EV93 run on rhombohedral CdHgZn2Se4 (cadmium mercury zinc selenide) in #160 finished: hole mass (harmonic mean over directions) = 0.262 m_e